Calculated properties

Task: estimate the LC-ωPBE result for a Si dangling bond (backed by three C) near the interface of SiO2 on the polar faces of 4H-SiC (model 3) (0.6 Å into the 4H-SiC from interface 1, the Si face, (0001), of 4H-SiC against SiO2, total charge 0, reaction: Si• + HCl → Si-Cl + H) (remark: one path at one site in one model; the released atom ends up bonded, not free; not checked against measurements).
Answer: energy of the initial state relative to the neutral dangling bond alone and HCl in the gas 0.44 eV, energy of the transition state relative to the neutral dangling bond alone and HCl in the gas 1.04 eV and energy of the final state relative to the neutral dangling bond alone and HCl in the gas -2.34 eV

Q: What does HSE06 ΔSCF give for a Hf atom (bonded to 6 O at 2.02 to 2.32 Å and 2 F at 2.14 to 2.50 Å; bonded to the added F; 0.2 Å into the amorphous HfO2 from the interface) at an O vacancy with added 2 F (charge 0; 0.2 Å into the amorphous HfO2 from the interface) in a stack of amorphous HfO2/amorphous InGa3Zn2O8 heterostructure (remark: atoms' shifts narrowly missed their lab check; one small model of the interface; includes a wider rearrangement of the stack; a lower structure may be missing; the frozen core made Hf's shifts 21% too large in test molecules)?
A: The core-level Hf 4f binding-energy shift (relative to the same atom without the defect) is 0.49 eV.